Calculated properties

At the PBEsol level, Ge: germanium with 4 O and 1 Sn added, and 1 Ge removed, structure 43a5a6 shows an energy difference ΔE with respect to the starting configuration of -0.02 eV.

According to DFT-HSE06, InAsO₄ (indium(III) arsenate) (I4₁/amd, no. 141) has a calculated smallest direct gap of 3.93 eV.

According to r²SCAN+rVV10, the (001) face of LaPd₂Pb (Pmma, no. 51) has a vacuum work function of 3.7 eV.

According to r²SCAN+rVV10, SrS₂ (strontium disulfide) (I4/mcm, no. 140) has a density of 3.55 g/cm3, an energy relative to competing phases of 4 meV per atom and a cohesive energy of the solid of 4.35 eV atom⁻¹.

At the DFT-r2SCAN level, the H interstitial (Hᵢ) in CaPd₅ (P6/mmm, no. 191) shows a binding energy of a single interstitial H atom of 0.44 eV, a volume change on inserting one H atom of -8.1 Å³ and a change in total cell magnetisation on addition of one hydrogen atom of 0.00 μ_B.

At the DFT-r2SCAN level, CaAl₂GeO₆ (C2, no. 5) shows a ΔH_f of -2.9 eV atom⁻¹.

According to r²SCAN+rVV10, CsPbBr₃ (cesium lead tribromide) (P4/mbm, no. 127) has a ΔH_f of -1.5 eV atom⁻¹.

At the DFT-r2SCAN level, Na₂BaMg(PO₄)₂ (P-3, no. 147) shows a ΔH_f of -2.8 eV atom⁻¹.

At the DFT-r2SCAN level, CuMg₂O₂Cl (R-3m, no. 166) shows a magnetic moment of 0.0 μB/atom.

At the PBE-D3(BJ) level, CHA-type SiO2 at 298 K and 1 bar shows a ΔE vs. quartz of 14.2 kJ/mol per T.

At the DFT-r2SCAN level, RbYO₂ (P6₃/mmc, no. 194) shows a density of 5.02 g/cm3, an energy relative to competing phases of -117 meV per atom and a cohesive energy of the solid of 5.59 eV atom⁻¹.

According to DFT-r2SCAN, the (0001) face of Zr₂HgBiN (P-3m1, no. 164) has a vacuum work function of 4.0 eV.